Simulation summary

Compound; Symmetry; System; Functional; Remark; Transverse ordinary magnetoresistance Δρ/ρ_0 (three-axis mean, B × mean free path = 100 T·nm) [%]; Transverse ordinary magnetoresistance Δρ/ρ_0 (three-axis mean, B × mean free path = 1000 T·nm) [%]; Three-axis-averaged longitudinal orbital magnetoresistance at Bλ = 100 T·nm [%]; Three-axis-averaged longitudinal orbital magnetoresistance at Bλ = 1000 T·nm [%]
B2CLu; Pbam; r2SCAN structure, axes c < a < b; r²SCAN + Boltzmann transport with a constant mean free path; not checked against measurements; 1.3; 30; 0.65; 19
Na3Hg2; P42/mnm; r2SCAN structure; PBEsol + Boltzmann transport with a constant mean free path; not checked against measurements; 5.9; 98; 3.4; 36
Al8Cu4Y; I4/mmm; r2SCAN structure; HSE06 + Boltzmann transport with a constant mean free path; not checked against measurements; 3.2; 78; 1.4; 21
LuNiSi2; Cmcm; r2SCAN structure, axes a < c < b; r²SCAN + Boltzmann transport with a constant mean free path; not checked against measurements; 1.9; 45; 0.86; 16
A15 SbTa3; -; r2SCAN structure; PBEsol + Boltzmann transport with a constant mean free path; not checked against measurements; 4.0; 92; 1.0; 11
cubic perovskite CaH3Ni; -; r2SCAN structure; r²SCAN + Boltzmann transport with a constant mean free path; not checked against measurements; 0.35; 14; 0.057; 0.88
SrNi4Sn2; I4/mcm; r2SCAN structure; HSE06 + Boltzmann transport with a constant mean free path; not checked against measurements; 3.6; 58; 1.7; 27
Ba; Cmcm; r2SCAN structure, axes a < c < b; LAK + Boltzmann transport with a constant mean free path; "not checked against measurements; the structure isn't fully relaxed; the lattice has imaginary phonons at 295 K in one or more functionals"; 2.3; 74; 0.53; 10
Zr5Sn3C; P63/mcm; r2SCAN structure; HSE06 + Boltzmann transport with a constant mean free path; not checked against measurements; 2.5; 55; 1.2; 15
BaNi2P2; I4/mmm; r2SCAN structure; r²SCAN + Boltzmann transport with a constant mean free path; not checked against measurements; 0.96; 34; 0.25; 9.8
As6Ir7Mg4; Im-3m; r2SCAN structure; HSE06 + Boltzmann transport with a constant mean free path; not checked against measurements; 2.1; 35; 0.94; 11
OTi2Zr; Cmmm; r2SCAN structure, axes c < a < b; PBEsol + Boltzmann transport with a constant mean free path; not checked against measurements; 1.7; 38; 0.81; 16